{"formula": "wurtzite LiCl", "case": "Te replacing Cl (TeCl), 1 in 24", "xc": "GGA-PBE", "lattice parameter a [angstrom]": 3.949, "c lattice constant [angstrom]": 6.375, "mean dopant–neighbour distance over the 4 closest atoms [angstrom]": 2.769, "volume change per atom [%]": 2.211}
{"formula": "TiClF(11-20) surface", "sg": "P63/mmc, No. 194", "case": "8.1 Å film", "xc": "LDA", "ionization energy [eV]": 4.33}
{"formula": "Au-Ga-Al compound AuGaAl", "sg": "F-43m, No. 216", "case": "(110) face, 4.3 Å film", "xc": "GGA-PBE", "surface energy per unit area [J/m^2]": 0.84}
{"formula": "Ag", "sg": "Fm-3m, No. 225", "experiment": "bulk modulus 100 GPa (fcc)", "xc": "GGA-PBE", "B0 [GPa]": 88}
{"formula": "BN", "sg": "P-6m2, No. 187", "case": "free-standing 2D crystal, 1 layer", "xc": "r²SCAN", "electron band mass [m0]": 0.94}
{"formula": "CaAl2PbSi", "sg": "P3m1", "case": "(11-20) surface, 8.7 Å film", "xc": "GGA-PBE", "surface energy per unit area [J/m^2]": 0.54}
{"formula": "TiGeSi(001) surface", "sg": "C2/c, No. 15", "case": "6.5 Å film", "xc": "GGA-PBE", "density of states N(E) averaged over approximately EF ± 0.2 eV [states/eV per atom]": 0.977}
{"formula": "gallium yttrium nitride Ga3YN4", "sg": "P-43m, No. 215", "xc": "GGA-PBEsol", "lattice parameter a [angstrom]": 4.687}
{"formula": "B1 ZnO(110) surface", "case": "10.7 Å film", "experiment": "ZnO (wurtzite, P63mc): electron affinity 4.35 eV", "xc": "PBEsol+U", "electron affinity χ [eV]": 5.28}
{"formula": "NbSSe", "sg": "P-3m1, No. 164", "case": "free-standing 2D crystal, 2 layers", "xc": "PBE+D3(BJ)", "density of states N(E) averaged over approximately EF ± 0.2 eV [states/eV per atom]": 0.870}
{"formula": "MoSTe", "sg": "Cm", "case": "sheet, 2 layers", "xc": "LDA", "electron affinity χ [eV]": 4.18}
{"formula": "CsSrBr2Cl", "sg": "Pm, No. 6", "xc": "GGA-PBEsol", "remark": "doubtful: the cell and its end members may not have kept one structure", "energy of mixing ΔE_mix (reference states: CsSrCl3 and CsSrBr3, both in space group Cm) [meV per atom]": -1.915}
{"formula": "tantalum molybdenum nitride TaMoN2", "sg": "P-3m1, No. 164", "case": "C replacing N (CN), 5.56% C", "xc": "RPBE", "density of states N(E) averaged over approximately EF ± 0.4 eV [states/eV per atom]": 0.373}
{"formula": "gallium niobium carbide GaNbC2", "sg": "P63mc, No. 186", "case": "(10-10) face, 14.9 Å film", "xc": "PET-OMat-S+D3(BJ) (machine-learned potential)", "surface energy per unit area [J/m^2]": 1.82}
{"formula": "BiSb3Te4Se2", "case": "sheet", "xc": "PET-OMat-S+D3(BJ) (machine-learned potential)", "mixing enthalpy ΔH_mix with respect to BiSb3Te6 and BiSb3Se6 in the same 2D structure [meV per atom]": 12.49}
{"formula": "rhombohedral Al4C3", "sg": "R-3m, No. 166", "case": "neutral C vacancy (VC) (6-fold site), 28-atom cell", "xc": "GGA-PBEsol", "remark": "doubtful", "total magnetic moment per cell [μ_B]": 0.463, "maximum atom-resolved spin moment [μ_B]": 0.018}
{"formula": "hafnium tantalum carbide HfTa2C3", "sg": "P-3m1, No. 164", "case": "neutral Ta vacancy (VTa), 24-atom cell, from the pure elements", "xc": "GGA-PBE", "formation energy [eV]": 5.46}
{"formula": "niobium nitride NbN", "sg": "I41md, No. 109", "case": "(110) face, 7.1 Å film", "xc": "rVV10", "electron affinity χ [eV]": 3.07}
{"formula": "scandium indium nitride ScInN2", "sg": "P3m1, No. 156", "xc": "GGA-PBEsol", "lattice parameter a [angstrom]": 3.239, "c lattice constant [angstrom]": 15.64}
{"formula": "beta-SrSi2", "case": "Ca replacing Sr (CaSr), 1 in 10", "xc": "r²SCAN", "density of states N(E) averaged over approximately EF ± 0.4 eV [states/eV per atom]": 0.281}
{"formula": "InGa3P3As", "sg": "P3m1", "case": "neutral As vacancy, 32-atom cell, from the pure elements", "xc": "GGA-PBEsol", "formation energy [eV]": 3.04}
{"formula": "Li2Zn", "sg": "Cm", "case": "neutral Li vacancy (site 1 of 2), 27-atom cell, Zn-rich", "xc": "GGA-PBE", "formation energy [eV]": 0.56}
{"formula": "CSi3(11-20) surface", "sg": "R3m, No. 160", "case": "4.9 Å film", "xc": "GGA-PBEsol", "mean nearest-neighbour distance [angstrom]": 1.978, "film thickness measured between the outermost atomic centers [angstrom]": 4.491, "shortest interatomic distance d_min [angstrom]": 1.807}
{"formula": "Pt-Cu-Al compound Pt3CuAl4", "sg": "R3, No. 146", "case": "Sn replacing Al (SnAl) (next to 1 Cu and 6 Pt), 25% Sn", "xc": "r²SCAN+rVV10+SOC", "density of states N(E) averaged over approximately EF ± 0.4 eV [states/eV per atom]": 0.271}
{"formula": "W3MoS4TeSe3", "sg": "Pm, No. 6", "xc": "LDA", "remark": "doubtful: it includes the strain energy of another functional's geometry", "energy of mixing ΔE_mix (reference states: W3MoS4Se4 and W3MoS4Te4, both in space group Pm) [meV per atom]": 7.807}
{"formula": "magnesium cadmium selenide MgCdSe2", "sg": "I-42d, No. 122", "case": "(110) face, 6.4 Å film", "xc": "GGA-PBEsol", "theoretical Eg^dir [eV]": 2.061}
{"formula": "RuGeS", "sg": "Pmn21, No. 31", "case": "Mn replacing Ru (MnRu), 25% Mn", "xc": "PBEsol+U", "total magnetic moment per cell [μ_B]": 3, "maximum atom-resolved spin moment [μ_B]": 3.592}
{"formula": "scandium indium telluride ScIn3Te4", "sg": "I-42m, No. 121", "xc": "MACE-MPA-0 (machine-learned potential)", "remark": "without LO-TO splitting", "highest-frequency Γ mode without LO–TO splitting [cm^-1]": 219}
{"formula": "lithium aluminum sulfide LiAlS2", "sg": "P3m1, No. 156", "case": "Sn replacing Al (SnAl), 1 in 9", "xc": "r²SCAN", "remark": "doubtful: it includes the strain energy of another functional's geometry", "energy of substitution [eV]": 2.53}
{"formula": "orthorhombic NiSi", "sg": "Pnma, No. 62", "case": "Ga replacing Si (GaSi), 1 in 16", "xc": "GGA-PBEsol", "lattice parameter a [angstrom]": 5.117, "lattice parameter b [angstrom]": 3.356, "c lattice constant [angstrom]": 5.529, "mean dopant–neighbour distance over the 8 closest atoms [angstrom]": 2.471, "volume change per atom [%]": 0.604}
{"formula": "rutile TiO2(110) surface", "case": "6.6 Å film", "experiment": "bulk TiO2 (rutile, P42/mnm): smallest direct gap 3.2 eV", "xc": "RPBE", "theoretical Eg^dir [eV]": 2.277}
{"formula": "antifluorite K2ReCl6", "experiment": "ordered moment 2.7 μB (for Re, neutron diffraction)", "xc": "r²SCAN", "remark": "not the ground state", "maximum atom-resolved spin moment [μ_B]": 2.497}